Computed values

formula  symmetry  case  method  excitation energy of the lowest-lying bright excitonic state [eV]  index of refraction at 589 nm (excitons included)
InMoO4F  C2/m  +3% uniaxial deformation along [001]  HSE06+BSE  3.819  1.815